amorphous GaZnO_x (Ga/Zn = 5/1), O atom (neighbours Ga at 1.86 Å (which has 3 O), Ga at 1.96 Å (5 O), Ga at 2.05 Å (6 O), Ga at 2.19 Å (5 O); 2.83 Å from the defect) at an O vacancy (charge +1; the missing O was bonded to 3 Ga; nearest metals Ga at 1.8 Å, Ga at 2.0 Å, Ga at 2.3 Å, Ga at 3.2 Å and Ga at 3.7 Å) / r2SCAN (remark: not checked against measurements; a learned potential made the glass; this form is never the stable one in HSE06) / one-third of the trace of the ¹⁷O hyperfine tensor -63.4 MHz / ¹⁷O HFC tensor principal value of least magnitude -53.9 MHz / intermediate-magnitude principal component of the oxygen-17 hyperfine interaction -54.1 MHz / ¹⁷O hyperfine coupling A$_{zz}$ (largest-magnitude principal value) -82.2 MHz
amorphous InZnO_x (In/Zn = 1/3), O atom (neighbours Zn at 1.97 Å (which has 4 O), Zn at 2.03 Å (4 O), Zn at 2.15 Å (4 O), In at 2.19 Å (4 O); 3.52 Å from the defect) at an O vacancy (charge +1; the missing O was bonded to 2 In and 1 Zn; nearest metals Zn at 1.8 Å, In at 2.2 Å, In at 2.3 Å, Zn at 3.2 Å and Zn at 3.3 Å) / HSE06 on r2SCAN geometries (remark: not checked against measurements; a learned potential made the glass; it may ionize in a larger cell; this form is never the stable one in HSE06) / one-third of the trace of the ¹⁷O hyperfine tensor -43.7 MHz / ¹⁷O HFC tensor principal value of least magnitude -32.4 MHz / intermediate-magnitude principal component of the oxygen-17 hyperfine interaction -32.5 MHz / ¹⁷O hyperfine coupling A$_{zz}$ (largest-magnitude principal value) -66.3 MHz
amorphous InGaZnO4, O atom (neighbours Ga at 1.88 Å (which has 4 O), Zn at 1.98 Å (4 O), Zn at 2.05 Å (3 O), In at 2.42 Å (5 O); 2.87 Å from the defect) at an O vacancy (charge +1; the missing O was bonded to 1 In and 3 Zn; nearest metals Zn at 1.9 Å, Zn at 2.1 Å, In at 2.1 Å, Zn at 2.5 Å and Ga at 3.3 Å) / LAK on r2SCAN geometries (remark: not checked against measurements; a learned potential made the glass; it may ionize in a larger cell; this form is never the stable one in HSE06) / one-third of the trace of the ¹⁷O hyperfine tensor -138 MHz / ¹⁷O HFC tensor principal value of least magnitude -130 MHz / intermediate-magnitude principal component of the oxygen-17 hyperfine interaction -130 MHz / ¹⁷O hyperfine coupling A$_{zz}$ (largest-magnitude principal value) -153 MHz
amorphous InZnO_x (In/Zn = 2/1), O atom (neighbours Zn at 2.09 Å (which has 5 O), Zn at 2.14 Å (5 O), In at 2.22 Å (6 O), In at 2.25 Å (5 O); 2.76 Å from the defect) at an O vacancy holding one H (charge 0; as H on metal; the missing O was bonded to 3 In; nearest metals In at 2.0 Å, In at 2.0 Å, In at 2.7 Å, In at 3.4 Å and In at 3.5 Å) / r2SCAN (remark: not checked against measurements; a learned potential made the glass; it may ionize in a larger cell; this form is never the stable one in HSE06) / one-third of the trace of the ¹⁷O hyperfine tensor -39.2 MHz / ¹⁷O HFC tensor principal value of least magnitude -29.5 MHz / intermediate-magnitude principal component of the oxygen-17 hyperfine interaction -30.0 MHz / ¹⁷O hyperfine coupling A$_{zz}$ (largest-magnitude principal value) -58.1 MHz
amorphous indium gallium zinc oxide with an atomic ratio of In:Ga:Zn = 4:2:3, O atom (neighbours Ga at 1.82 Å (which has 3 O), Zn at 1.98 Å (4 O), In at 2.11 Å (5 O); 3.37 Å from the defect) at an O vacancy (charge +1; the missing O was bonded to 1 In, 1 Ga and 1 Zn; nearest metals Ga at 1.9 Å, Zn at 2.3 Å, In at 2.6 Å, Zn at 3.0 Å and In at 3.5 Å) / HSE06 on r2SCAN geometries (remark: not checked against measurements; a learned potential made the glass; it may ionize in a larger cell; this form is never the stable one in HSE06) / one-third of the trace of the ¹⁷O hyperfine tensor -46.0 MHz / ¹⁷O HFC tensor principal value of least magnitude -34.5 MHz / intermediate-magnitude principal component of the oxygen-17 hyperfine interaction -34.6 MHz / ¹⁷O hyperfine coupling A$_{zz}$ (largest-magnitude principal value) -68.9 MHz
amorphous indium gallium zinc oxide with an atomic ratio of In:Ga:Zn = 1:2:1, O atom (neighbours Ga at 1.82 Å (which has 4 O), Zn at 1.99 Å (4 O), In at 2.16 Å (4 O); 3.06 Å from the defect) at an O vacancy (charge +1; the missing O was bonded to 1 In and 2 Ga; nearest metals Ga at 1.7 Å, In at 1.8 Å, Ga at 2.8 Å, Zn at 3.3 Å and Ga at 3.4 Å) / LAK on r2SCAN geometries (remark: not checked against measurements; a learned potential made the glass; this form is never the stable one in HSE06) / one-third of the trace of the ¹⁷O hyperfine tensor -46.9 MHz / ¹⁷O HFC tensor principal value of least magnitude -33.2 MHz / intermediate-magnitude principal component of the oxygen-17 hyperfine interaction -33.5 MHz / ¹⁷O hyperfine coupling A$_{zz}$ (largest-magnitude principal value) -73.9 MHz
amorphous indium gallium zinc oxide with an atomic ratio of In:Ga:Zn = 2:1:2, O atom (neighbours Ga at 1.85 Å (which has 3 O), Zn at 2.11 Å (5 O), Zn at 2.15 Å (5 O), In at 2.30 Å (5 O); 2.78 Å from the defect) at an O vacancy (charge +1; the missing O was bonded to 2 In, 1 Ga and 1 Zn; nearest metals Ga at 1.8 Å, Zn at 1.9 Å, In at 2.7 Å, In at 2.8 Å and Zn at 3.3 Å) / LAK on r2SCAN geometries (remark: not checked against measurements; a learned potential made the glass; this form is never the stable one in HSE06) / one-third of the trace of the ¹⁷O hyperfine tensor -34.8 MHz / ¹⁷O HFC tensor principal value of least magnitude -25.3 MHz / intermediate-magnitude principal component of the oxygen-17 hyperfine interaction -26.0 MHz / ¹⁷O hyperfine coupling A$_{zz}$ (largest-magnitude principal value) -53.3 MHz
amorphous indium gallium zinc oxide with an atomic ratio of In:Ga:Zn = 3:1:2, O atom (neighbours Ga at 1.84 Å (which has 5 O), Zn at 1.93 Å (4 O), In at 2.12 Å (6 O); 2.38 Å from the defect) at interstitial H (charge 0; as H on metal; nearest metals Zn at 1.7 Å, Zn at 1.9 Å, In at 2.7 Å, Ga at 3.1 Å and In at 3.3 Å) / r2SCAN (remark: a learned potential made the glass; the structure isn't a minimum in HSE06; this form is never the stable one in HSE06) / one-third of the trace of the ¹⁷O hyperfine tensor -21.8 MHz / ¹⁷O HFC tensor principal value of least magnitude -3.5 MHz / intermediate-magnitude principal component of the oxygen-17 hyperfine interaction -3.6 MHz / ¹⁷O hyperfine coupling A$_{zz}$ (largest-magnitude principal value) -58.3 MHz
amorphous indium gallium zinc oxide with an atomic ratio of In:Ga:Zn = 5:1:6, O atom (neighbours Zn at 1.95 Å (which has 3 O), Zn at 2.15 Å (4 O), In at 2.18 Å (6 O), Zn at 2.20 Å (4 O); 2.6 Å from the defect) at an O vacancy holding one H (charge 0; as H on metal; the missing O was bonded to 2 In and 2 Zn; nearest metals Zn at 1.9 Å, Zn at 2.1 Å, In at 2.1 Å, In at 2.3 Å and In at 3.7 Å) / r2SCAN (remark: not checked against measurements; a learned potential made the glass; this form is never the stable one in HSE06) / one-third of the trace of the ¹⁷O hyperfine tensor -27.5 MHz / ¹⁷O HFC tensor principal value of least magnitude -13.5 MHz / intermediate-magnitude principal component of the oxygen-17 hyperfine interaction -13.7 MHz / ¹⁷O hyperfine coupling A$_{zz}$ (largest-magnitude principal value) -55.3 MHz
amorphous GaZnO_x (Ga/Zn = 1/1), O atom (neighbours Ga at 1.87 Å (which has 4 O), Ga at 1.89 Å (3 O), Ga at 1.93 Å (4 O); 2.81 Å from the defect) at an O vacancy (charge +1; the missing O was bonded to 2 Ga and 1 Zn; nearest metals Ga at 1.8 Å, Zn at 2.1 Å, Ga at 2.6 Å, Zn at 3.2 Å and Ga at 3.5 Å) / r2SCAN (remark: not checked against measurements; a learned potential made the glass; this form is never the stable one in HSE06) / one-third of the trace of the ¹⁷O hyperfine tensor -59.5 MHz / ¹⁷O HFC tensor principal value of least magnitude -51.1 MHz / intermediate-magnitude principal component of the oxygen-17 hyperfine interaction -51.4 MHz / ¹⁷O hyperfine coupling A$_{zz}$ (largest-magnitude principal value) -76.2 MHz
amorphous GaZnO_x (Ga/Zn = 1/2), O atom (neighbours Zn at 1.97 Å (which has 4 O), Zn at 2.03 Å (4 O), Zn at 2.04 Å (4 O), Zn at 2.14 Å (4 O); H at 2.28 Å; 2.28 Å from the defect) with the most spin in its sphere at interstitial H (charge 0; as H on metal; nearest metals Zn at 1.7 Å, Zn at 1.8 Å, Zn at 1.9 Å, Zn at 2.8 Å and Zn at 3.5 Å) / r2SCAN (remark: a learned potential made the glass; the structure isn't a minimum in HSE06; this form is never the stable one in HSE06) / one-third of the trace of the ¹⁷O hyperfine tensor -59.0 MHz / ¹⁷O HFC tensor principal value of least magnitude -23.0 MHz / intermediate-magnitude principal component of the oxygen-17 hyperfine interaction -24.0 MHz / ¹⁷O hyperfine coupling A$_{zz}$ (largest-magnitude principal value) -129 MHz
amorphous indium gallium zinc oxide with an atomic ratio of In:Ga:Zn = 1:3:6, O atom (neighbours Ga at 1.82 Å (which has 4 O), Zn at 1.89 Å (4 O), Zn at 1.92 Å (4 O); 3.0 Å from the defect) at an O vacancy (charge +1; the missing O was bonded to 1 Ga and 2 Zn; nearest metals Zn at 1.8 Å, Ga at 1.8 Å, Ga at 2.8 Å, Zn at 2.9 Å and Zn at 3.4 Å) / HSE06 on r2SCAN geometries (remark: not checked against measurements; a learned potential made the glass; it may ionize in a larger cell; this form is never the stable one in HSE06) / one-third of the trace of the ¹⁷O hyperfine tensor -27.4 MHz / ¹⁷O HFC tensor principal value of least magnitude -19.8 MHz / intermediate-magnitude principal component of the oxygen-17 hyperfine interaction -19.9 MHz / ¹⁷O hyperfine coupling A$_{zz}$ (largest-magnitude principal value) -42.4 MHz
amorphous indium gallium zinc oxide with an atomic ratio of In:Ga:Zn = 2:1:3, O atom (neighbours Zn at 1.94 Å (which has 3 O), Zn at 2.02 Å (4 O), Zn at 2.16 Å (5 O), In at 2.24 Å (6 O); 2.77 Å from the defect) at interstitial H (charge 0; as H on metal; nearest metals Zn at 1.7 Å, Zn at 1.7 Å, Zn at 2.6 Å, Zn at 2.8 Å and Zn at 3.1 Å) / r2SCAN (remark: a learned potential made the glass; this form is never the stable one in HSE06) / one-third of the trace of the ¹⁷O hyperfine tensor -14.8 MHz / ¹⁷O HFC tensor principal value of least magnitude 6.2 MHz / intermediate-magnitude principal component of the oxygen-17 hyperfine interaction 6.6 MHz / ¹⁷O hyperfine coupling A$_{zz}$ (largest-magnitude principal value) -57.3 MHz
amorphous InZnO_x (In/Zn = 1/2), O atom (neighbours Zn at 1.96 Å (which has 4 O), Zn at 2.01 Å (4 O), In at 2.09 Å (4 O), In at 2.35 Å (5 O); 2.66 Å from the defect) at an O vacancy (charge +1; the missing O was bonded to 2 In and 2 Zn; nearest metals In at 2.0 Å, Zn at 2.1 Å, In at 2.2 Å, Zn at 2.9 Å and Zn at 3.5 Å) / LAK on r2SCAN geometries (remark: not checked against measurements; a learned potential made the glass; it may ionize in a larger cell; this form is never the stable one in HSE06) / one-third of the trace of the ¹⁷O hyperfine tensor -53.2 MHz / ¹⁷O HFC tensor principal value of least magnitude -45.7 MHz / intermediate-magnitude principal component of the oxygen-17 hyperfine interaction -45.8 MHz / ¹⁷O hyperfine coupling A$_{zz}$ (largest-magnitude principal value) -68.1 MHz
amorphous In-Ga-Zn oxide (In:Ga:Zn = 1:1:2), O atom (neighbours Zn at 1.96 Å (which has 4 O), Zn at 1.97 Å (4 O), Zn at 2.00 Å (5 O), Zn at 2.03 Å (5 O); 2.54 Å from the defect) at interstitial H (charge 0; as H on metal; nearest metals Zn at 1.8 Å, Zn at 2.4 Å, Zn at 2.4 Å, Zn at 2.7 Å and Zn at 3.1 Å) / r2SCAN (remark: a learned potential made the glass; this form is never the stable one in HSE06) / one-third of the trace of the ¹⁷O hyperfine tensor -30.3 MHz / ¹⁷O HFC tensor principal value of least magnitude -16.5 MHz / intermediate-magnitude principal component of the oxygen-17 hyperfine interaction -16.8 MHz / ¹⁷O hyperfine coupling A$_{zz}$ (largest-magnitude principal value) -57.7 MHz
amorphous Ga$_2$O$_3$, O atom (neighbours Ga at 2.11 Å (which has 5 O), Ga at 2.13 Å (5 O), Ga at 2.24 Å (6 O); H at 0.979 Å; 0.98 Å from the defect) at interstitial H (charge 0; as a hydroxyl; nearest metals Ga at 2.2 Å, Ga at 2.6 Å, Ga at 2.7 Å, Ga at 2.7 Å and Ga at 2.7 Å) / LAK on r2SCAN geometries (remark: not checked against measurements; a learned potential made the glass; this form is never the stable one in HSE06) / one-third of the trace of the ¹⁷O hyperfine tensor -39.2 MHz / ¹⁷O HFC tensor principal value of least magnitude -27.8 MHz / intermediate-magnitude principal component of the oxygen-17 hyperfine interaction -28.1 MHz / ¹⁷O hyperfine coupling A$_{zz}$ (largest-magnitude principal value) -61.8 MHz
amorphous In-Ga-Zn oxide (In:Ga:Zn = 10:1:1), O atom (neighbours Zn at 2.00 Å (which has 4 O), In at 2.09 Å (4 O), In at 2.15 Å (4 O), In at 2.64 Å (6 O); 2.75 Å from the defect) at an O vacancy (charge +1; the missing O was bonded to 4 In; nearest metals In at 2.2 Å, In at 2.3 Å, In at 2.4 Å and In at 2.7 Å) / HSE06 on r2SCAN geometries (remark: not checked against measurements; a learned potential made the glass; it may ionize in a larger cell; this form is never the stable one in HSE06) / one-third of the trace of the ¹⁷O hyperfine tensor -73.6 MHz / ¹⁷O HFC tensor principal value of least magnitude -64.4 MHz / intermediate-magnitude principal component of the oxygen-17 hyperfine interaction -65.7 MHz / ¹⁷O hyperfine coupling A$_{zz}$ (largest-magnitude principal value) -90.7 MHz
amorphous In-Zn oxide (In:Zn = 1:1), O atom (neighbours Zn at 2.11 Å (which has 4 O), In at 2.12 Å (5 O), In at 2.15 Å (5 O), In at 2.22 Å (6 O); 3.47 Å from the defect) at an O vacancy (charge +1; the missing O was bonded to 3 In and 1 Zn; nearest metals Zn at 1.8 Å, In at 2.1 Å, In at 2.1 Å, In at 2.9 Å and In at 3.1 Å) / r2SCAN (remark: not checked against measurements; a learned potential made the glass; it may ionize in a larger cell; this form is never the stable one in HSE06) / one-third of the trace of the ¹⁷O hyperfine tensor -43.6 MHz / ¹⁷O HFC tensor principal value of least magnitude -34.5 MHz / intermediate-magnitude principal component of the oxygen-17 hyperfine interaction -34.6 MHz / ¹⁷O hyperfine coupling A$_{zz}$ (largest-magnitude principal value) -61.7 MHz
amorphous In-Ga-Zn oxide (In:Ga:Zn = 2:1:1), O atom (neighbours In at 2.09 Å (which has 6 O), In at 2.12 Å (4 O), In at 2.16 Å (5 O); 3.0 Å from the defect) at an O vacancy (charge +1; the missing O was bonded to 2 In and 1 Ga; nearest metals Ga at 1.8 Å, In at 2.1 Å, In at 2.4 Å, In at 2.8 Å and Ga at 3.4 Å) / r2SCAN (remark: not checked against measurements; a learned potential made the glass; this form is never the stable one in HSE06) / one-third of the trace of the ¹⁷O hyperfine tensor -44.9 MHz / ¹⁷O HFC tensor principal value of least magnitude -33.5 MHz / intermediate-magnitude principal component of the oxygen-17 hyperfine interaction -33.8 MHz / ¹⁷O hyperfine coupling A$_{zz}$ (largest-magnitude principal value) -67.4 MHz
amorphous indium gallium zinc oxide with an atomic ratio of In:Ga:Zn = 3:1:1, O atom (neighbours In at 2.16 Å (which has 6 O), In at 2.16 Å (4 O), In at 2.19 Å (5 O), In at 2.34 Å (6 O); 3.25 Å from the defect) at an O vacancy (charge +1; the missing O was bonded to 1 In and 3 Zn; nearest metals In at 2.1 Å, Zn at 2.2 Å, Zn at 2.5 Å, Zn at 2.7 Å and Zn at 3.3 Å) / LAK on r2SCAN geometries (remark: not checked against measurements; a learned potential made the glass; it may ionize in a larger cell; this form is never the stable one in HSE06) / one-third of the trace of the ¹⁷O hyperfine tensor -73.9 MHz / ¹⁷O HFC tensor principal value of least magnitude -66.7 MHz / intermediate-magnitude principal component of the oxygen-17 hyperfine interaction -67.0 MHz / ¹⁷O hyperfine coupling A$_{zz}$ (largest-magnitude principal value) -88.1 MHz
amorphous InGaO_x (In/Ga = 1/5), O atom (neighbours Ga at 1.89 Å (which has 3 O), Ga at 2.03 Å (5 O), In at 2.29 Å (6 O); 2.49 Å from the defect) at an O vacancy (charge +1; the missing O was bonded to 3 Ga; nearest metals Ga at 1.6 Å, Ga at 1.8 Å, Ga at 2.1 Å, Ga at 3.2 Å and Ga at 3.9 Å) / r2SCAN (remark: not checked against measurements; a learned potential made the glass; this form is never the stable one in HSE06) / one-third of the trace of the ¹⁷O hyperfine tensor -49.2 MHz / ¹⁷O HFC tensor principal value of least magnitude -34.2 MHz / intermediate-magnitude principal component of the oxygen-17 hyperfine interaction -34.9 MHz / ¹⁷O hyperfine coupling A$_{zz}$ (largest-magnitude principal value) -78.7 MHz
amorphous indium gallium zinc oxide with an atomic ratio of In:Ga:Zn = 1:3:2, O atom (neighbours Ga at 1.90 Å (which has 3 O), Ga at 1.93 Å (4 O), Zn at 2.11 Å (4 O), Ga at 2.21 Å (5 O); 2.8 Å from the defect) at an O vacancy (charge +1; the missing O was bonded to 1 Ga and 3 Zn; nearest metals Zn at 1.4 Å, Ga at 1.6 Å, Ga at 3.2 Å, Zn at 3.2 Å and Ga at 3.6 Å) / r2SCAN (remark: not checked against measurements; a learned potential made the glass; this form is never the stable one in HSE06) / one-third of the trace of the ¹⁷O hyperfine tensor -36.1 MHz / ¹⁷O HFC tensor principal value of least magnitude -26.2 MHz / intermediate-magnitude principal component of the oxygen-17 hyperfine interaction -26.4 MHz / ¹⁷O hyperfine coupling A$_{zz}$ (largest-magnitude principal value) -55.6 MHz
amorphous In-Ga oxide (In:Ga = 1:2), O atom (neighbours Ga at 1.87 Å (which has 4 O), Ga at 1.98 Å (3 O), Ga at 2.04 Å (5 O), In at 2.40 Å (6 O); 2.9 Å from the defect) at an O vacancy (charge +1; the missing O was bonded to 3 Ga; nearest metals Ga at 1.8 Å, Ga at 2.3 Å, Ga at 2.7 Å, Ga at 2.9 Å and Ga at 3.0 Å) / HSE06 on r2SCAN geometries (remark: not checked against measurements; a learned potential made the glass; it may ionize in a larger cell; this form is never the stable one in HSE06) / one-third of the trace of the ¹⁷O hyperfine tensor -106 MHz / ¹⁷O HFC tensor principal value of least magnitude -98.0 MHz / intermediate-magnitude principal component of the oxygen-17 hyperfine interaction -98.0 MHz / ¹⁷O hyperfine coupling A$_{zz}$ (largest-magnitude principal value) -122 MHz
amorphous indium gallium zinc oxide with an atomic ratio of In:Ga:Zn = 4:1:1, O atom (neighbours In at 2.19 Å (which has 6 O), In at 2.25 Å (6 O), In at 2.32 Å (5 O), In at 2.35 Å (5 O); 2.6 Å from the defect) at an O vacancy (charge +1; the missing O was bonded to 3 In; nearest metals In at 1.8 Å, In at 2.3 Å, In at 2.7 Å, In at 3.8 Å and In at 3.9 Å) / HSE06 on r2SCAN geometries (remark: not checked against measurements; a learned potential made the glass; it may ionize in a larger cell; this form is never the stable one in HSE06) / one-third of the trace of the ¹⁷O hyperfine tensor -103 MHz / ¹⁷O HFC tensor principal value of least magnitude -90.0 MHz / intermediate-magnitude principal component of the oxygen-17 hyperfine interaction -91.0 MHz / ¹⁷O hyperfine coupling A$_{zz}$ (largest-magnitude principal value) -129 MHz